DFT results

gas-phase reaction InCl3(CO) → InCl3 + CO by a collision-limit estimate on PBE0-D3(BJ) (remark: not checked against measurements) → log10 of an upper bound on the high-pressure rate constant in s⁻¹ at 200 °C 12.8
gas-phase reaction LaCp3 → LaCp2 + Cp by a collision-limit estimate on r2SCAN-D4//PBE0-D3(BJ) (remark: not checked against measurements) → log10 of an upper bound on the high-pressure rate constant in s⁻¹ at 200 °C -23.5, log10 of an upper bound on the high-pressure rate constant in s⁻¹ at 300 °C -15.8, log10 of an upper bound on the high-pressure rate constant in s⁻¹ at 400 °C -10.5
the gas-phase reaction SiF3(NEtMe) → SiF2(NEtMe) + F by a collision-limit estimate on CCSD(T)//PBE0-D3(BJ) (remark: not checked against measurements) → log10 of an upper bound on the high-pressure rate constant in s⁻¹ at 200 °C -57.7, log10 of an upper bound on the high-pressure rate constant in s⁻¹ at 300 °C -44.6, log10 of an upper bound on the high-pressure rate constant in s⁻¹ at 400 °C -35.3
the gas-phase reaction BCl2(NMe2) → BCl(NMe2) + Cl by a collision-limit estimate on PBE0-D3(BJ) (remark: not checked against measurements) → log10 of an upper bound on the high-pressure rate constant in s⁻¹ at 200 °C -36.9, log10 of an upper bound on the high-pressure rate constant in s⁻¹ at 300 °C -27.4, log10 of an upper bound on the high-pressure rate constant in s⁻¹ at 400 °C -20.8